Computed values

PBEsol + defect scattering theory predicts that off-center Rh on Sc's site in Al3Sc in Pm-3m (remark: not checked against measurements) has a residual resistivity increase per at.% of defects, dilute limit of 27.7 μΩ cm per at.%.
PBE0-D4//rev-vdW-DF2 predicts that solid Ga(PMe3)ClH2 (crystal of discrete molecules, P21, 2 f.u. per primitive cell) (remark: the same calculation in rev-vdW-DF2 missed its lab check on differences between like compounds; melting and decomposition are ignored; this method overstates metal-organics' vapor pressures, on average over tenfold) has a common logarithm of the equilibrium vapor pressure in Pa at 25 °C of -1.3, a common logarithm of the equilibrium vapor pressure in Pa at 75 °C of 1.1, a common logarithm of the equilibrium vapor pressure in Pa at 125 °C of 2.8 and a temperature giving 1 Torr saturation vapor pressure over the solid of 377 K.
RPBE predicts that a regular arsenic-arsenic bond near the interface of Al2O3 with the arsenic-terminated (001) face of In0.5Ga0.5As (1.2 Å into the In0.5Ga0.5As from interface 1, the upper As-terminated (001) face of In0.5Ga0.5As against Al2O3, total charge 0, reaction: among the atoms of As-As + HF, a step that breaks As-As, Al-O and F-H and forms As-As, As-H, Al-F and Al-F) (remark: one path at one site in one model; an end point may not be fully relaxed; the path dips below its start; not checked against measurements) has an initial-state energy on the reaction path, measured from the bare neutral site and isolated HF of 0.35 eV.
ωB97M-V/SMD//B3LYP-D4 predicts that the aqueous cleavage of the Ge-H bond of Ge(SiH3)F2-H (a cluster model of SiGe) by water (3 further explicit waters, in pure water, associative path) (remark: this method missed its lab check; the change with temperature is unreliable; ωB97M-V's barriers for Ge and SiGe are far above those from measured etch rates) has an effective activation Gibbs energy at 80 °C (maximum rise above the lowest preceding minimum, reactants included) of 127.5 kJ mol⁻¹, a common logarithm of the transition-state theory (TST) rate per bond per second in pure water at 80 °C of -6.0, an effective activation Gibbs energy at 160 °C (maximum rise above the lowest preceding minimum, reactants included) of 140.0 kJ mol⁻¹ and a common logarithm of the transition-state theory (TST) rate per bond per second in pure water at 160 °C of -3.9.
PBEsol predicts that wurtzite ZnO containing 25 at.% calcium relative to total cations ((0001) film, 0% epitaxial strain, one Zn36Ca12O48 SQS supercell) (remark: not checked against measurements) has a lattice parameter a of 3.365 angstrom and a lattice constant c of 5.239 angstrom.
LAK predicts that YPt2Si2 in I4/mmm, tetragonal (r2SCAN-relaxed structure) has an areal ballistic conductance for transport normal to the (001) plane of 0.728 ×10¹⁵ S/m², an areal ballistic conductance for transport normal to the (100) plane of 0.620 ×10¹⁵ S/m², an areal ballistic conductance for transport normal to the (110) plane of 0.602 ×10¹⁵ S/m², an areal ballistic conductance for transport normal to the (101) plane of 0.654 ×10¹⁵ S/m² and an areal ballistic conductance for transport normal to the (111) plane of 0.623 ×10¹⁵ S/m².
r2SCAN on r2SCAN+rVV10 geometries gives a C atom (bonded to 2 H, C and Al; one of 2 alike) of intact adsorbed AlEt3 on bare Cu(111) (coverage 1.14 per nm²) a Bader charge on C in the ground state of -0.56 e, a Bader charge on C in the core-hole state, including the charge of the hole of -1.29 e and an increase in the adsorbate's Bader electron population with the core hole (an overestimate of the charge transfer) of 0.52.
RPBE//r2SCAN+rVV10 predicts that the reaction Al* + F* + HNMe2(g) → Al(NMe2)* + HF(g) at the added Al atom (originally bonded to 5 F) on α-AlF3 (01-12) surface with one additional AlF3 unit on it (1.92 nm² supercell) (remark: not checked against measurements) has a reaction energy ΔE for taking up the ligand of 0.93 eV.
HSE06 on r2SCAN+rVV10 geometries gives α-PbO2-type TiO2 co-doped with 2 Al on Ti sites and 2 F on O sites in 8 formula units (relaxed to zero stress, lowest-energy configuration sampled, SG P1) (remark: not checked against measurements; the α-PbO2-type cell's phonons weren't tested) a calculated energy gap of 4.31 eV.
r2SCAN gives a defect pair of F in an interstitial position and an Al substitutional on Ga in GaN (charge -1, atom: Al with 1 F at 1.81 Å and 4 N at 1.95 to 1.97 Å, part of the defect) a ground-state Bader charge of Al of 2.44 e.
r2SCAN+rVV10 predicts that a freestanding polar orthorhombic (Pmn2_1) HfO2 (011) slab with 5 cation layers (hkl for a 3.4 × 5.1 × 3.8 Å cell, 1 × (F⁻ added on the + face, O → F on the − face) per 43 Å² cell) (remark: not checked against measurements; it may have no barrier to the lower form; only metastable) has an E_vac at the face with positive polarisation charge referenced to E_vac at the face with negative polarisation charge of 0.41 eV.
scalar-relativistic r2SCAN predicts that the fluorine–rhenium neutral-atom pair in isolation (lowest electronic state found, interaction energy divided by the bare nuclear Coulomb repulsion) (remark: not checked against measurements) has a screening function at r = 0.5 Å of 0.0506, a screening function at r = 0.6 Å of 0.0328 and a screening function at r = 0.7 Å of 0.0211.
r2SCAN+rVV10 gives the band of the antisymmetric N-H stretch of NH2 bonded to Hf and Si (one mode per cell) at the reacting site after the step N-H* + HfCl4 → N-HfCl3* + HCl on α-cristobalite SiO2(101) surface with 4.9 NH2/nm² (1.6 nm² surface cell) (remark: not checked against measurements; one of several forms of this termination; the product may have lower forms) an IIR per cell (E ⊥ surface) of 9.2 km/mol.
rev-vdW-DF2 gives the conversion of adsorbed Co(tmeda)Cl2 and adsorbed AlH3 to adsorbed Co(tmeda)Cl and adsorbed AlH3Cl on the Al/Co termination of CoAl(110) (tmeda: tetramethylethylenediamine) (remark: this method missed its lab check; only an estimate, as no saddle converged; further bonds break past the saddle) an energy barrier measured from the isolated adsorbed reactants of 0.13 eV.
CCSD(T)//ωB97X-D3(BJ) gives the reaction WF3(OH)(g) → WF2(OH)(g) + F(g) (remark: not checked against measurements; a ground state's spin is unsure) a bond dissociation energy D_0 of 5.52 eV.
HISS gives an N vacancy near the Si3N4/GaN interface, polar faces of GaN (1.4 Å into the GaN from interface 1 (Ga-face (0001) GaN against Si3N4), site bonded to 4 Ga) (remark: one site in one model; the same calculation in HSE06 missed its lab check) an ε(+3/+1) − E_VBM, GaN of 0.86 eV, an ε(+1/0) − E_VBM, GaN of 3.54 eV and an ε(0/-1) − E_VBM, GaN of 3.72 eV.
PBEsol predicts that La-doped tetragonal (P42/nmc) Hf0.5Zr0.5O2 with La on 12.5% of cation sites and compensating vacancies on 3.12% of O sites (in-plane cell vectors of the polar phase's (111) plane scaled by +2% biaxial strain, own orientation of lowest energy, one special quasi-random Hf14Zr14La4O62 cell) (remark: not checked against measurements; the tetragonal cell is distorted, and is tetragonal only on average) has a mean electronic dielectric constant of 5.22.
ωB97M-V/SMD//B3LYP-D4 gives aqueous H2O2 oxidation of the Ge–H bond in the SiGe model cluster GeH(SiH3)F–H (1 M etchant, +3 explicit H2O, multi-step oxidation) (remark: this method missed its lab check; probably too high, as this functional overestimates saddles with a long O-O bond) an electronic energy of the second transition state relative to the separated reactants (H-O forms, Ge-H breaks and O-O breaks) of 95.5 kJ/mol.
transition-state theory on optB88-vdW//r2SCAN+rVV10 gives the reaction [C6H5N]H* + InMe3 → [C6H5N]InMe2* + CH4 (InMe3 = trimethylindium) at a full inhibitor layer of aniline (bound by aniline → C6H6N* + ½ H2; 2.6 per nm²) on clean (110) facet of Mo (lateral cell area 1.54 nm², under 10 Pa of gas) (remark: not checked against measurements; its electronic state is in doubt; with estimated vibrations) a base-10 logarithm of the per-site net rate in s⁻¹ at 150 °C, assuming no competing reactions of -8.8, a base-10 logarithm of the per-site net rate in s⁻¹ at 250 °C, assuming no competing reactions of -7.5 and a base-10 logarithm of the per-site net rate in s⁻¹ at 350 °C, assuming no competing reactions of -6.5.
ωB97M-V//ωB97X-D3(BJ) gives gas-phase negative ion formation via e⁻ + TeO2Br2 → TeOBr2⁻ + O (remark: not checked against measurements) a thermodynamic threshold energy at 0 K of -0.91 eV.
r2SCAN+rVV10 gives TiI4 adsorbed on bare CoSi2(111), ending in a Si-Co-Si trilayer (coverage 0.91 per nm², intact) (remark: partly dissociated, with a bond stretched by over 18%; at best metastable, as a reacted form is lower in r2SCAN+rVV10) a shortest Ti_ads–Si_surf bond distance of 2.81 angstrom, a shortest I_ads–Si_surf bond distance of 2.74 angstrom, a shortest I_ads–Co_surf bond distance of 2.67 angstrom, a shortest Ti_ads–Co_surf bond distance of 2.39 angstrom and a largest I-Ti bond length change upon adsorption of 0.570 angstrom.
r2SCAN molecular dynamics gives the recoil ejection of F from the surface of Si(100)(2×1) with H–Si–Si–H dimers after replacement of H by F to a coverage of 5.1 × 10¹⁴ atoms/cm² (outermost F coordinated to 1 Si of the surface, one run after a 6.846 eV kick straight out along the normal, lateral cell area 1.18 nm², 0 K) an upward displacement of the F atom at 6.76 fs of 0.53 angstrom, an upward displacement of the F atom at 14.92 fs of 1.06 angstrom, an upward displacement of the F atom at 23.92 fs of 1.52 angstrom, an upward displacement of the F atom at 35.92 fs of 2.00 angstrom and an upward displacement of the F atom at 52.42 fs of 2.53 angstrom.
r2SCAN gives Zn on Al's site in zinc-blende AlP in F-43m a nearest-neighbour Zn–P distance, charge state 0 of 2.33 angstrom and a Zn displacement from the ideal lattice site, charge state 0 of 0.18 angstrom.
ωB97M-V//ωB97X-D3(BJ) gives the gas-phase dissociative electron attachment e⁻ + acac → CH3CCHC(O)CH3⁻ + O (parent molecule: the neutral radical of the acetylacetonato ligand) (remark: not checked against measurements) a thermodynamic threshold energy at 0 K of 4.02 eV.